Calculations on the aqueous cleavage of the Si-O bond of Si(OH)2-O in the ring Si(OH)2O(SiH2O)4 (a cluster model of SiO2) by HO2⁻ (keeping its O-O bond) (3 further explicit waters, etchant at 1 mol/L, associative path) with LC-ωPBE-D3(BJ)/SMD//B3LYP-D4 (remark: this method missed its lab check; the change with temperature is unreliable) yield a log₁₀(k_TST/s⁻¹) per bond (80 °C, [etchant] = 1 M) of 4.0.

Calculations on the aqueous oxidation of the Si-C bond of SiF3-CH2SiH3 (a cluster model of SiC or SiCO) by H2O2 (3 further explicit waters, etchant at 1 mol/L, multistep oxidation) with ωB97M-V/C-PCM//B3LYP-D4 (remark: this method missed its lab check; the change with temperature is unreliable; probably too high, as this functional overestimates saddles with a long O-O bond) yield a log₁₀(k_TST/s⁻¹) per bond (80 °C, [etchant] = 1 M) of -9.1.

With LC-ωPBE-D3(BJ)/SMD//B3LYP-D4, we obtain for the aqueous oxidation of the Si-Si bond of Si(OH)3-SiH2BH3⁻ (a cluster model of boron-doped silicon) by H2O2 (oxidation in a single elementary step, 1 molar etchant, 3 more waters included explicitly) (remark: this method missed its lab check; the change with temperature is unreliable) a log₁₀(k_TST/s⁻¹) per bond (80 °C, [etchant] = 1 M) of -10.0.

With PBE0-D3(BJ)/SMD//B3LYP-D4, we obtain for the aqueous Ga(NH₂)₂(NH₃)-NHGa(NH₂)₂(NH₃) + HF + H₃O⁺ reaction (Ga–N cleavage, GaN cluster model) (explicit solvation by 3 extra waters, 1 molar etchant in preassociated form, bond from metal to entering group formed first) (remark: this method missed its lab check; the change with temperature is unreliable; the metal has fewer neighbors than in many solids, so may react far more easily than its film; the metal may hold too few waters; ωB97M-V's barriers on metals are below measured ones; forms with a further bridge, which can be much lower, were left out) a per-bond log10 TST rate (rate in s⁻¹) for 1 M preassociated etchant at T = 80 °C of 3.2.

With LC-ωPBE-D3(BJ)/SMD//B3LYP-D4, we obtain for the aqueous cleavage of the Al-O bond of AlCl2(H2O)-OAl(OH)2(H2O) (a cluster model of Al2O3) by H2O2 (keeping its O-O bond) (3 further explicit waters, etchant at 1 mol/L, a path on which the metal first binds the new group) (remark: this method missed its lab check; the change with temperature is unreliable; the metal has fewer neighbors than in many solids, so may react far more easily than its film; the metal may hold too few waters; ωB97M-V's barriers on metals are below measured ones; forms with a further bridge, which can be much lower, were left out) a log₁₀(k_TST/s⁻¹) per bond (80 °C, [etchant] = 1 M) of 4.4.

With LC-ωPBE-D3(BJ)/SMD//B3LYP-D4, we obtain for the aqueous cleavage of the W-N bond of WO2(OH)-NHWO2OH (a cluster model of the oxidised surface of a nitride of W) by water (3 further explicit waters, in pure water, hydrolysis) (remark: this method missed its lab check; the change with temperature is unreliable; the metal has fewer neighbors than in many solids, so may react far more easily than its film; the metal may hold too few waters; ωB97M-V's barriers on metals are below measured ones; forms with a further bridge, which can be much lower, were left out) a log10 of the pseudo-first-order Eyring rate constant per bond in s⁻¹ at 80 °C in pure water of 8.4 and a log10 of the pseudo-first-order Eyring rate constant per bond in s⁻¹ at 160 °C in pure water of 9.3.

With PBE0-D3(BJ)/SMD//B3LYP-D4, we obtain for the wet chemical oxidation of the In-P bond in InP (cluster model In(OH)₂(H₂O)-PH₂) by aqueous H₂O₂ (without extra explicit H₂O, c(etchant) = 1 mol/L, stepwise oxidation route) (remark: this method missed its lab check; the change with temperature is unreliable; B3LYP-D4 and ωB97M-V disagree, so the saddle may be misplaced; the metal has fewer neighbors than in many solids, so may react far more easily than its film; the metal may hold too few waters; ωB97M-V's barriers on metals are below measured ones) a log₁₀(k_TST/s⁻¹) per bond (80 °C, [etchant] = 1 M) of -5.1.

With LC-ωPBE-D3(BJ)/SMD//B3LYP-D4, we obtain for the aqueous cleavage of the Si-Ge bond of Si(GeH3)3-GeH3 (a cluster model of SiGe) by OH⁻ with N(CH3)4⁺ (3 further explicit waters, etchant at 1 mol/L, its parts already together, associative path) (remark: this method missed its lab check; the change with temperature is unreliable; ωB97M-V's barriers for Ge and SiGe are far above those from measured etch rates) a per-bond log10 TST rate (rate in s⁻¹) for 1 M preassociated etchant at T = 80 °C of 2.0.